Calculated properties

[DFT (r2SCAN)] Pca2₁ Hf0.5Zr0.5O2 with 6.25% Ge on the cation sites, (001) film, in-plane biaxial strain -3%, a single quasi-random Hf15Zr15Ge2O64 configuration (remark: not checked against measurements): calculated electronic band gap (counting any defect levels) = 4.25 eV